Formula	Space group	System	Method	Remark	Log10 of the solubility in Br atoms per host atom (100 °C)	Log10 of the solubility in Br atoms per host atom (400 °C)	Log10 of the solubility in Br atoms per host atom (800 °C)
Si$_2$V	P6$_2$22	interstitial Br atom (Br$_{i}$), Br takes a site of Si and pushes that atom out, under 1 bar of Br2, if no compound forms	RPBE on rescaled r2SCAN geometries	not checked against measurements; the lowest interstitial has a host atom off its site, which may take a high barrier to reach; in the undisturbed crystal it would dissolve less, bind to vacancies much more strongly and perhaps move faster	-111.9	-64.1	-41.9